Calculations on MgIn2Se4 [R-3m] with hybrid DFT (HSE06) yield a theoretical least direct gap of 1.27 eV.
With r²SCAN+rVV10, we obtain for NaNiF₄ [P2₁/c] a formation energy of -2.38 eV per atom.
Calculations on Zr₅Ru₆As₆ [Im-3m] with DFT-PBE yield a formation energy of -0.68 eV per atom.
With r²SCAN+rVV10, we obtain for spinel CdIn₂O₄ a density of 6.99 g/cm³, an energy above competing phases of -7 meV/atom and a cohesive energy of 4.32 eV/atom. Measurements on it find a density of 6.92 g/cm³ (spinel, powder).
With hybrid DFT (HSE06), we obtain for SrGeN₂ [I-42d] a theoretical least direct gap of 3.99 eV and a density of 5.47 g/cm³.
Calculations on NaHfON [R3m] with G₀W₀@r²SCAN (with r²SCAN's spin-orbit coupling added) yield a theoretical least direct gap by G0W0 with spin-orbit coupling of 5.54 eV and a theoretical excess of the least direct gap over the band gap by G0W0 with spin-orbit coupling of 0.37 eV.
With DFT (r2SCAN), we obtain for BaW₃O₉ [P6/mmm] a largest atomic moment of 0.06 μB, a magnetisation of 0.04 T and a size of the spin polarisation at Fermi level of 52 %.
Calculations on HgHfSe₂ [R-3m] with r²SCAN+rVV10 yield a net magnetic moment of 0.00 μB per atom.